{"compound": "elemental silicon (Si)", "space_group": "Fd3̄m, No. 227", "system": "silicon vacancy at the pure-edge Lomer dislocation, Burgers vector 1/2⟨110⟩, line along ⟨110⟩, glide plane (001), core structure: 5/7 ring, one defect per 15.4 Å of line", "method": "DFT (r2SCAN)", "remark": "the crystal between the cell's cores is strongly sheared", "separation between the most favourable binding site and the centre of the dislocation core in charge state 0 [angstrom]": 4.0}
{"compound": "germanium (Ge)", "space_group": "Fd3̄m, No. 227", "system": "germanium interstitial at the 30° Shockley partial, Burgers vector 1/6⟨112⟩, line along ⟨110⟩, glide plane (111), core structure: glide set, with its core atoms paired along the line, one defect per 16.1 Å of line", "method": "DFT (r2SCAN)", "separation between the most favourable binding site and the centre of the dislocation core in charge state 0 [angstrom]": 0.6, "percentage excess in Voronoi volume, in the pristine core, at its preferred site in charge state 0 [%]": 2.2}
{"compound": "carborundum (SiC)", "space_group": "P6₃mc, No. 186", "system": "V_C at the C core of the basal-plane 90° Shockley partial, 4H polytype, Burgers vector 1/3⟨1-100⟩, line along ⟨11-20⟩, glide plane (0001), core structure: glide set, with the double-period reconstruction, one defect per 12.3 Å of line", "method": "DFT (r2SCAN)", "separation between the most favourable binding site and the centre of the dislocation core in charge state 0 [angstrom]": 0.6, "percentage excess in Voronoi volume, in the pristine core, at its preferred site in charge state 0 [%]": -5.6}
{"compound": "Cu", "space_group": "Fm-3m", "system": "Cu vacancy at the 1/2⟨110⟩ edge dislocation, Burgers vector 1/2⟨110⟩, line along ⟨112⟩, glide plane (111), one defect per 8.7 Å of line", "method": "DFT (PBEsol)", "distance of the lowest-energy site from the dislocation core centre [angstrom]": 4.8, "excess Voronoi volume of its most stable site in the clean dislocation core [%]": -2.5}